Computed values

- triclinic C30H32N2 (P-1, No. 2): r2SCAN + SOC energy separation of the spin-split valence bands 0.00 meV, valence-band spin-splitting coefficient α 0.00 eV Å, conduction band spin-splitting energy 0.00 meV, coefficient α of the linear-in-k spin splitting in the conduction band 0.00 eV Å
- CuTe2 (Pnnm): r2SCAN+rVV10 average volume per atom 24.6 Å3/atom